Computed values

Calculations on Aurivillius-phase calcium bismuth tantalate [Cmc2₁, no. 36] with DFT-r2SCAN yield an energy of formation of -2.61 eV per atom.